[OFR2] RhIrAl (Fmmm) (remark: doubtful: it includes the strain energy of another functional's geometry): E_f = -0.30 eV per atom
[SevenNet-l3i5 (machine-learned potential)] Zr2NiGeSi (C2/m), +2.4% biaxial strain in the (001) plane: mean atomic volume = 17.0 A^3/atom
[PET-MAD-S 1.6 (machine-learned potential)] HfTi2PdNi3P4 (Pm), -2% biaxial strain in the (001) plane: mean atomic volume = 13.8 A^3/atom
[DFT (PBEsol)] SrHOBr (C2/m): mean atomic volume = 20.2 A^3/atom